Computed values

When the LiSbF6 (0001) surface (R-3, no. 148) (top layer half a plane of Li, then 3 F, from the bulk band edges) is calculated with DFT-r2SCAN, the electron affinity is 3.63 eV.

We ran DFT-HSE06 on a (11-20)-oriented surface of K6CdO4 (potassium cadmium oxide) (P63mc, no. 186) (top layer K (out of KO), then O (out of KO) and K, from the bulk band edges) and found that its electron affinity is -0.41 eV.

We ran DFT-r2SCAN on a (130)-oriented surface of KNd2CuS4 (potassium neodymium copper sulfide) (Cmcm, no. 63) (top layer half a plane of Cu, then K, from the bulk band edges) (remark: 4f levels left out) and found that its electron affinity is 3.23 eV.

We ran DFT-HSE06 on the (10-10) surface of BaBPO5 (P3121) (ending in half a plane of O over half a plane of O and BaP, from the bulk band edges) and found that its electron affinity is 0.49 eV.

We ran r²SCAN+rVV10 on a (010)-oriented surface of Ba3As14 (barium arsenide) (P21/c, no. 14) (top layer half a plane of BaAs2, then As, As, As, Ba, As, 2 As, 2 As, As, Ba, As, As, As and BaAs2, from the bulk band edges) and found that its electron affinity is 2.51 eV.

When the wurtzite InP (21-30) surface (top layer InP, then InP, from the bulk band edges) is calculated with r²SCAN+rVV10, the electron affinity is 4.20 eV. Experimentally, InP (F-43m) has an electron affinity of 4.37 eV (approximate value).

When the BaGe4O9 (10-10) surface (P321, no. 150) (top layer 2 O, then BaGe2O, from the bulk band edges) is calculated with DFT-r2SCAN, the electron affinity is 4.23 eV.

We ran DFT-r2SCAN on the (130) surface of LiInW2O8 (C2/c) (ending in O (out of LiO) over half a plane of O, half a plane of In2W2O2, O, half a plane of O, O, O, Li (out of LiO) and WO, from the bulk band edges) and found that its electron affinity is 5.02 eV.

When the (100) surface of Bi6MgNb3O18 (P1) (ending in O over O, Bi and MgO2, from the bulk band edges) is calculated with DFT-r2SCAN, the electron affinity is 6.12 eV.

When the (001) surface of Ag2HgSiSe4 (I-42m) (ending in half a plane of Ag over 2 Se, from the bulk band edges) is calculated with DFT-HSE06, the electron affinity is 4.47 eV.

We ran DFT-r2SCAN on the Ca2PO3N (100) surface (Pnma, no. 62) (top layer O, then Ca, from the bulk band edges) and found that its electron affinity is -0.61 eV.

When a (10-17)-oriented surface of Bi2SnTe4 (bismuth tin telluride) (R-3m, no. 166) (top layer half a plane of Bi2SnTe2, then Te, from the bulk band edges) is calculated with DFT-HSE06, the electron affinity is 4.03 eV.

When a (101)-oriented surface of CuCdF4 (copper cadmium fluoride) (I4/mcm, no. 140) (top layer F, then Cu, from the bulk band edges) is calculated with DFT-HSE06, the electron affinity is 3.93 eV.

When the Y3SbO7 (011) surface (Cmcm, no. 63) (top layer O, then 2 O, from the bulk band edges) is calculated with DFT-r2SCAN, the electron affinity is 2.58 eV.

When the CsMgCl3·6H2O (001) surface (C2/c, no. 15) (top layer half a plane of CsCl2, then H, from the bulk band edges) is calculated with DFT-HSE06, the electron affinity is 1.39 eV.

We ran r²SCAN+rVV10 on the (001) surface of Ag2In2Te3S (C2) (ending in half a plane of Te over Ag, from the bulk band edges) and found that its electron affinity is 4.89 eV.

When a (101)-oriented surface of SrSc2S4 (strontium scandium sulfide) (Pnma, no. 62) (top layer S, then ScS, S and S, from the bulk band edges) is calculated with DFT-r2SCAN, the electron affinity is 4.73 eV.

We ran DFT-r2SCAN on the ordered Cs1.5Na0.5MoO4 (01-11) surface (P-3m1, no. 164) (top layer half a plane of Cs, then O, from the bulk band edges) and found that its electron affinity is 0.38 eV.

We ran DFT-r2SCAN on a (100)-oriented surface of YCuO3 (yttrium copper oxide) (Pnma, no. 62) (top layer 2 O, then Y, from the bulk band edges) and found that its electron affinity is 5.67 eV.

We ran DFT-HSE06 on the (131) surface of Ca5VO6 (C2/m) (ending in Ca5VO6 over Ca5VO6, from the bulk band edges) and found that its electron affinity is -0.58 eV.

We ran r²SCAN+U on a (110)-oriented surface of CaFeO2 (calcium iron oxide) (P-421m, no. 113) (top layer half a plane of Fe, then O, from the bulk band edges) and found that its electron affinity is 3.11 eV.

We ran DFT-HSE06 on a (010)-oriented surface of AgZnInTe3 (silver zinc indium telluride) (Cm, no. 8) (top layer AgZnInTe3, then AgZnInTe3, from the bulk band edges) and found that its electron affinity is 4.19 eV.

We ran DFT-HSE06 on a (001)-oriented surface of gillespite II (BaFeSi4O10) (top layer Ba, then 2 O, from the bulk band edges) and found that its electron affinity is -0.57 eV.

We ran DFT-r2SCAN on the Ag2GeO3 (110) surface (Cmc21, no. 36) (top layer Ag, then O, from the bulk band edges) and found that its electron affinity is 6.04 eV.

When a (001)-oriented surface of LiBa3Ru2O9 (lithium barium ruthenium oxide) (Cmcm, no. 63) (top layer half a plane of Li, then BaO3, from the bulk band edges) is calculated with DFT-r2SCAN, the electron affinity is 4.03 eV.

When the DyBi2O4Br (001) surface (P4/mmm, no. 123) (top layer half a plane of Br, then Bi, from the bulk band edges) is calculated with DFT-r2SCAN (remark: 4f levels left out), the electron affinity is 5.18 eV.

When the ordered Ga0.25Al0.75N (001) surface (Pm, no. 6) (top layer GaN, then AlN, from the bulk band edges) is calculated with DFT-r2SCAN, the electron affinity is 2.18 eV.

When the (001) surface of CuGa3As2Te2 (P-4m2) (ending in half a plane of Cu over Te, from the bulk band edges) is calculated with r²SCAN+rVV10, the electron affinity is 4.08 eV.

When the (100) surface of ReO2F3 (P21/c) (ending in F over O, from the bulk band edges) is calculated with r²SCAN+rVV10, the electron affinity is 5.37 eV.

We ran DFT-HSE06 on the (101) surface of Cd2ZnTe3 (Cc) (ending in Te over Cd2ZnTe, from the bulk band edges) and found that its electron affinity is 3.92 eV.

We ran DFT-r2SCAN on the (001) surface of Gd2ZnO4 (C2/m) (ending in O over Gd, from the bulk band edges) and found that its electron affinity is 2.67 eV.

When the ordered Mg0.5Hg0.25Zn0.25Se (110) surface (I-42m, no. 121) (top layer Se, then 2 Mg, from the bulk band edges) is calculated with r²SCAN+rVV10, the electron affinity is 4.34 eV.